Simulation summary

## hexagonal Y<sub>3</sub>CoAl<sub>3</sub>Sn<sub>2</sub> (P-62m), (10-10) surface plane, thickness t = 18.6 Å
r2SCAN results
mean nearest-neighbour distance: 2.736 Å
film thickness (nucleus to nucleus): 17.07 Å
shortest interatomic contact: 2.584 Å

## monoclinic NbTi<sub>2</sub>Te<sub>6</sub> (C2/m), free-standing 2D crystal, 1L
r2SCAN+D3(BJ) results
mean nearest-neighbour distance: 2.771 Å
vertical height h between the lowest and highest atoms: 3.549 Å
a-axis length: 3.737 Å
unit-cell edge length b: 19.40 Å

## tetragonal CaSn<sub>2</sub>S<sub>3</sub> (I4/mmm), (110) surface plane, thickness t = 8.6 Å
HSE06 results
mean nearest-neighbour distance: 2.788 Å
film thickness (nucleus to nucleus): 5.607 Å
shortest interatomic contact: 2.777 Å

## orthorhombic AgBiSF<sub>2</sub> (Cmcm), (100) surface plane, thickness t = 5.7 Å
HSE06 results
mean nearest-neighbour distance: 2.214 Å
film thickness (nucleus to nucleus): 5.359 Å
shortest interatomic contact: 2.030 Å

## Ba2SrReO6 (C2/m), (010) surface, 8.9 Å film
r2SCAN results
mean nearest-neighbour distance: 2.117 Å
film thickness (nucleus to nucleus): 8.338 Å
shortest interatomic contact: 1.791 Å

## rhombohedral Co<sub>4</sub>Pt<sub>2</sub>Cu (R-3m), (11-20) surface plane, thickness t = 5.2 Å
PBEsol results
mean nearest-neighbour distance: 2.385 Å
film thickness (nucleus to nucleus): 4.051 Å
shortest interatomic contact: 2.297 Å

## tetragonal Mg<sub>3</sub>Sc<sub>4</sub>Al (P4/mmm), (110) surface plane, thickness t = 4.9 Å
r2SCAN results
mean nearest-neighbour distance: 2.967 Å
film thickness (nucleus to nucleus): 3.652 Å
shortest interatomic contact: 2.919 Å

## orthorhombic Mg<sub>4</sub>La<sub>2</sub>PtAg (Amm2), (110) surface plane, thickness t = 9.7 Å
r2SCAN results
mean nearest-neighbour distance: 2.794 Å
film thickness (nucleus to nucleus): 9.310 Å
shortest interatomic contact: 2.566 Å